Crystal  Symmetry  Case  Functional  Remark  Result
theta-alumina  -  Hf incorporated on the Al sublattice, Al site in a shell of 6 O, mean radius 1.93 Å, charge states 0 and -1 with net moments of 1 μB and 0 μB respectively  r2SCAN meta-GGA  such barriers missed their lab check, and real ones can be far lower  classical electron-capture energy barrier from the crossing of the configuration-coordinate curves, initial charge 0 0.18 eV; electron capture barrier from Marcus theory (initial charge state 0) 0.17 eV; E_b,p (classical, CC diagram, q = -1 before capture) 2.13 eV; Marcus barrier for hole capture in charge state -1 1.98 eV
diamond cubic Si  Fd-3m  Ga on Si's site next to Ga on Si's site, net spin 0 μB at charge 0 and 1 μB at charge -1  r2SCAN meta-GGA  from an extrapolated curve; such barriers missed their lab check, and real ones can be far lower  classical electron-capture energy barrier from the crossing of the configuration-coordinate curves, initial charge 0 0.06 eV
monoclinic HfO2  P21/c  Sn on Hf's site next to Ta on Hf's site, net spin 0 μB at charge +1 and 1 μB at charge 0, in a metastable form at charge 0  HSE06 hybrid DFT  one charge is never the lowest (negative U); from an extrapolated curve; such barriers missed their lab check, and real ones can be far lower  classical electron-capture energy barrier from the crossing of the configuration-coordinate curves, initial charge +1 0.04 eV
HZO  No. 7  Cr incorporated on the Hf sublattice, total magnetic moment 1 μB for q = +1 and 2 μB for q = 0  DD-r2SCAN  the host also self-traps holes; from an extrapolated curve; such barriers missed their lab check, and real ones can be far lower  E_b,p (classical, CC diagram, q = 0 before capture) 0.00 eV
β-silicon nitride  -  Ta interstitial, total magnetic moment 2 μB for q = +1 and 1 μB for q = 0  r2SCAN meta-GGA  such barriers missed their lab check, and real ones can be far lower  classical electron-capture energy barrier from the crossing of the configuration-coordinate curves, initial charge +1 0.99 eV; electron capture barrier from Marcus theory (initial charge state +1) 0.71 eV; Marcus barrier for hole capture in charge state 0 2.30 eV
α-gallium nitride  -  pair made of B incorporated on the Ga sublattice and Li incorporated on the Ga sublattice, N↑ − N↓ equivalent to 1 μB at q = +1 and 0 μB at q = 0, higher-lying local minimum at q = 0  HSE06 hybrid DFT  the same atoms are lower as another defect; such barriers missed their lab check, and real ones can be far lower  classical electron-capture energy barrier from the crossing of the configuration-coordinate curves, initial charge +1 0.12 eV; electron capture barrier from Marcus theory (initial charge state +1) 0.06 eV; Marcus barrier for hole capture in charge state 0 0.02 eV
zinc-blende silicon carbide  -  native C interstitial, total magnetic moment 1 μB for q = +1 and 2 μB for q = 0  r2SCAN meta-GGA  the spin is unsure; the carrier changes its orbital on the way; from an extrapolated curve; such barriers missed their lab check, and real ones can be far lower  E_b,p (classical, CC diagram, q = 0 before capture) 0.37 eV
InGaZnO4  P2/m  W on In's site next to interstitial F, with its cations ordered, on the In site with 6 O neighbours at a mean 2.19 Å, net spin 0 μB at charge +2 and 1 μB at charge +1, in a metastable form at charge +1  HISS  from an extrapolated curve; such barriers missed their lab check, and real ones can be far lower  classical electron-capture energy barrier from the crossing of the configuration-coordinate curves, initial charge +2 0.00 eV